Simulation summary

compound & space group & theory & energy of mixing from TiNiGe and ZrNiGe in the F-43m structure [meV/atom] \\
\hline
tetragonal ordered Zr$_{0.5}$Ti$_{0.5}$NiGe & P$\bar{4}$m2 & r2SCAN+rVV10 & 21.24 \\